Simulation summary

rev-vdW-DF2//r2SCAN+rVV10 run on AlMe2Cl adsorbed on hydroxylated α-Al2O3(0001), with 5.1 terminal OH and 5.1 bridging OH per nm², molecular adsorbate, areal density 0.73 nm⁻² (remark: not checked against measurements) finished: adsorption energy (against half a free [AlMe2Cl]2 molecule) = -1.00 eV
rev-vdW-DF2//r2SCAN+rVV10 run on AlCl3 adsorbate on F-modified α-cristobalite SiO2(101) (F: 4.9 nm⁻²), molecular adsorbate, areal density 0.61 nm⁻² (remark: not checked against measurements) finished: adsorption energy (against half a free Al2Cl6 molecule) = 0.08 eV
RPBE//r2SCAN+rVV10 run on bare InP(001)(2×4) mixed-dimer surface, reaction GaCl(g) → GaCl* (adsorption of a growth species), 2.77 nm² surface cell (remark: not checked against measurements; a bond of the slab itself opens) finished: adsorption energy (negative if bound) = -0.39 eV
BEEF-vdW on rescaled rev-vdW-DF2 geometries run on atomic N on the Si-terminated tetragonal WSi2(112) surface, N coverage 1.2 atoms/nm², lowest-energy site (remark: the same calculation in rev-vdW-DF2 missed its lab check on pure metals) finished: adsorption energy (N taken from gaseous NH3 minus 3/2 H2, negative if exothermic) = -0.04 eV
rev-vdW-DF2 run on atomic C on the Si-terminated Mo3Si(110) surface, 1.5 C atoms/nm², most stable site (remark: this method missed its lab check on pure metals) finished: adsorption energy (C taken from gaseous CH4 minus 2 H2, negative if exothermic) = 2.39 eV
RPBE//r2SCAN+rVV10 run on N-adatom 2×2 surface of GaN(0001), covered with H, reaction GaCH3(g) → GaCH3* (adsorption of a growth species), 1.05 nm² surface cell (remark: not checked against measurements; a bond of the slab itself opens) finished: adsorption energy (negative if bound) = -1.59 eV
rev-vdW-DF2 on r2SCAN+rVV10 geometries run on one N2 molecule on free-standing graphene with a divacancy whose 4 rim atoms are replaced by O (remark: r2SCAN+rVV10 missed its lab check on the few such cases measured) finished: adsorption energy (in its physisorption well, negative if bound) = -0.140 eV
ωB97M-V//r2SCAN+rVV10 run on AlMe2Cl adsorbed on bare hexagonal La2O3(0001), molecular adsorbate, areal density 0.83 nm⁻² (remark: not checked against measurements) finished: adsorption energy (against half a free [AlMe2Cl]2 molecule) = -2.21 eV
r2SCAN+rVV10 on rescaled rev-vdW-DF2 geometries run on atomic C on the Al-terminated RuAl(100) surface, 1.4 C atoms/nm², most stable site (remark: the same calculation in rev-vdW-DF2 missed its lab check on pure metals) finished: adsorption energy (C taken from gaseous CH4 minus 2 H2, negative if exothermic) = 2.69 eV
RPBE on rescaled rev-vdW-DF2 geometries run on atomic N adsorbate on the Ru(10-10) slab, N coverage 1.4 atoms/nm², lowest-energy site (remark: the same calculation in rev-vdW-DF2 missed its lab check on pure metals) finished: adsorption energy (N taken from gaseous NH3 minus 3/2 H2, negative if exothermic) = 0.46 eV
HSE06-D3(BJ)//r2SCAN+rVV10 run on 2×1-reconstructed clean Ge(001), reaction As2(g) → As2* (adsorption of a growth species), 2.56 nm² surface cell (remark: not checked against measurements) finished: adsorption energy (negative if bound) = -3.11 eV
RPBE-D3(0) on r2SCAN+rVV10 geometries run on one He atom on suspended graphene with a hexagonal hexavacancy whose 6 edge carbons are substituted with O (remark: r2SCAN+rVV10 missed its lab check on the few such cases measured) finished: adsorption energy (in its physisorption well, negative if bound) = -0.036 eV
r2SCAN+rVV10 run on AlMe2Cl adsorbed on bare zinc-blende ZnS(110), molecular adsorbate, areal density 0.82 nm⁻² (remark: this method missed its lab check) finished: adsorption energy (against half a free [AlMe2Cl]2 molecule) = -0.89 eV
rev-vdW-DF2 on r2SCAN+rVV10 geometries run on one HF molecule on free-standing nanoporous monolayer h-BN (one six-atom ring removed, 6 rim atoms each terminated by one H) (remark: r2SCAN+rVV10 missed its lab check on the few such cases measured) finished: adsorption energy (in its physisorption well, negative if bound) = -0.280 eV
r2SCAN+rVV10 run on 2×1-reconstructed clean Si(001), reaction InCH3(g) → InCH3* (adsorption of a growth species), 2.36 nm² surface cell (remark: not checked against measurements) finished: adsorption energy (negative if bound) = -2.33 eV
r2SCAN+rVV10 run on AlMe3 adsorbed on a free monolayer of MoS2, with one top S in 16 missing, coverage 0.72 per nm², intact (remark: not checked against measurements) finished: adsorption energy (against half a free Al2Me6 molecule) = -0.09 eV
RPBE-D3(0) on r2SCAN+rVV10 geometries run on one Ar atom on suspended graphene with a hexagonal hexavacancy whose 6 edge carbons are substituted with O (remark: r2SCAN+rVV10 missed its lab check on the few such cases measured) finished: adsorption energy (in its physisorption well, negative if bound) = -0.094 eV
RPBE on rescaled rev-vdW-DF2 geometries run on atomic C on the Al-terminated θ-CuAl2(001) surface, C coverage 1.4 atoms/nm², lowest-energy site (remark: the same calculation in rev-vdW-DF2 missed its lab check on pure metals) finished: adsorption energy (C taken from gaseous CH4 minus 2 H2, negative if exothermic) = 2.40 eV
r2SCAN+rVV10 on rescaled rev-vdW-DF2 geometries run on Cl(ads) on the Si-terminated (111) face of CoSi2, Cl coverage 2.0 atoms/nm², lowest-energy site (remark: the same calculation in rev-vdW-DF2 missed its lab check on pure metals; the thin clean slab is slightly more stable with its upper planes slid) finished: adsorption energy (Cl taken from gaseous HCl minus ½ H2, negative if exothermic) = -1.00 eV
HSE06-D3//r2SCAN+rVV10 run on AlMe3 adsorbed on fluorinated monoclinic HfO2(-111), with 18.3 F per nm², molecular adsorbate, areal density 0.76 nm⁻² (remark: not checked against measurements; partly dissociated, with a bond stretched by over 18%; the surface is metastable, as it has a lower form; at best metastable, as a reacted form is lower in r2SCAN+rVV10; a bond of the surface opens) finished: adsorption energy (against half a free Al2Me6 molecule) = -0.51 eV
RPBE-D3//r2SCAN+rVV10 run on AlCl3 on clean GaSb(110), molecular adsorbate, areal density 0.63 nm⁻² (remark: the same calculation in r2SCAN+rVV10 missed its lab check) finished: adsorption energy (against half a free Al2Cl6 molecule) = -1.01 eV
RPBE-D3(0) on r2SCAN+rVV10 geometries run on one argon atom on free-standing single-layer hexagonal BN containing a single boron vacancy (remark: r2SCAN+rVV10 missed its lab check on the few such cases measured) finished: adsorption energy (in its physisorption well, negative if bound) = -0.101 eV
rev-vdW-DF2 on r2SCAN+rVV10 geometries run on one H2O molecule on free-standing monolayer 1H-WS2 with two S vacancies, one in each face and as close as they can be (remark: r2SCAN+rVV10 missed its lab check on the few such cases measured; the molecule can also react with the sheet) finished: adsorption energy (in its physisorption well, negative if bound) = -0.204 eV
r2SCAN+rVV10 run on AlMe3 adsorbed on bare RuO2(110), molecular adsorbate, areal density 0.85 nm⁻² (remark: this method missed its lab check; the slab's magnetism is unchecked; the slab's magnetism is probably much exaggerated; at best metastable, as a reacted form is lower in r2SCAN+rVV10) finished: adsorption energy (against half a free Al2Me6 molecule) = -2.07 eV
RPBE on rescaled rev-vdW-DF2 geometries run on atomic B on the Pt(111) surface, 2.1 B atoms/nm², most stable site (remark: the same calculation in rev-vdW-DF2 missed its lab check on pure metals) finished: adsorption energy (B taken from gaseous BH3 minus 3/2 H2, negative if exothermic) = -1.36 eV
r2SCAN+rVV10 run on clean Si(001)-2×1, with its top layer of Ge, reaction GaCH3(g) → GaCH3* (adsorption of a growth species), 2.36 nm² supercell (remark: not checked against measurements) finished: adsorption energy (negative if bound) = -2.30 eV
ωB97M-V//r2SCAN+rVV10 run on AlMe3 adsorbed on bare tetragonal SrTiO3(001), SrO-ended, molecular adsorbate, areal density 0.83 nm⁻² (remark: not checked against measurements; the real surface's reconstruction is left out) finished: adsorption energy (against half a free Al2Me6 molecule) = -2.74 eV
HSE06-D3//r2SCAN+rVV10 run on AlCl3 adsorbed on NH2/NH3-terminated AlN(0001), 3 NH2 and 1 NH3 per 4 top Al atoms, molecular adsorbate, areal density 1.00 nm⁻² (remark: not checked against measurements; the slab has an unscreened polarization field) finished: adsorption energy (against half a free Al2Cl6 molecule) = -2.05 eV
RPBE on rescaled rev-vdW-DF2 geometries run on atomic Si adsorbate on the Ir(111) slab, Si coverage 1.7 atoms/nm², lowest-energy site (remark: the same calculation in rev-vdW-DF2 missed its lab check on pure metals) finished: adsorption energy (Si taken from solid Si, negative if exothermic) = -1.24 eV
r2SCAN+rVV10 run on adsorbed AlCl3 on the hydroxylated (-111) surface of monoclinic ZrO2, with 4.5 bridging OH groups per nm², molecular adsorbate, areal density 0.75 nm⁻² (remark: not checked against measurements; a bond of the surface opens) finished: adsorption energy (against half a free Al2Cl6 molecule) = -3.00 eV
rev-vdW-DF2 on r2SCAN+rVV10 geometries run on free-standing 1H-WS2 monolayer with one top-face S monovacancy and a single He atom on the sheet (remark: r2SCAN+rVV10 missed its lab check on the few such cases measured) finished: adsorption energy (in its physisorption well on the upper side, negative if bound) = -0.034 eV
r2SCAN+rVV10 run on AlMe2Cl adsorbed on bare β-Ga2O3(010), coverage 0.73 per nm², intact (remark: not checked against measurements; the surface is metastable, as it has a lower form; at best metastable, as a reacted form is lower in r2SCAN+rVV10) finished: adsorption energy (against half a free [AlMe2Cl]2 molecule) = -2.43 eV